DFT results

According to r²SCAN, the (11-20) facet of Ti4CP2N (P-3m1) (7.8 Å thick layer) has an average nearest-neighbor distance of 2.151 Å, a film thickness (nucleus to nucleus) of 6.982 Å and a minimum interatomic distance of 2.021 Å. According to r²SCAN, Sn substituting for Al in Ni4Al (C2/m) (1 in 6) has a substitutional energy of 1.27 eV.